Calculations on a magnesium dopant on a silver site in Ca-Ag compound Ca2Ag (I4/mmm) (1 in every 9 substituted) with HSE06 yield a ΔE_sub of 0.55 eV. With r2SCAN+SOC, we obtain for a cadmium dopant on a silicon site in yttrium silicide (Y5Si3) (P63/mcm) (1 in every 18 substituted) a ΔE_sub of 1.83 eV. With PBEsol, we obtain for a hafnium dopant on a tantalum site (site 3 of 3) in Ta-Mo compound Ta5Mo4 (P-3m1) (1 in every 20 substituted) a ΔE_sub of 0.53 eV. With r2SCAN+rVV10, we obtain for Ni substituting for Rh (site 1 of 2) in RhSi3As2 (P1) (1 in 6) a ΔE_sub of 1.53 eV. With r²SCAN, we obtain for a hafnium dopant on a potassium site in C14 Laves phase KAg2 (1 in every 12 substituted) (remark: doubtful) a ΔE_sub of 2.03 eV. With r²SCAN, we obtain for K substituting for Ba in BaMg2AuAg (I4mm) (1 in 5) a ΔE_sub of 1.23 eV. With r2SCAN+rVV10, we obtain for Cu substituting for Co in CoPtNi2Al2 (P4mm) (1 in 4) (remark: doubtful: it includes the strain energy of another functional's geometry) a ΔE_sub of -0.02 eV. With PET-MAD-S 1.6 (machine-learned potential), we obtain for a potassium dopant on a barium site in barium gold gallium antimonide (Ba2Au4Ga3Sb) (C222) (1 in every 6 substituted) a ΔE_sub of 1.63 eV.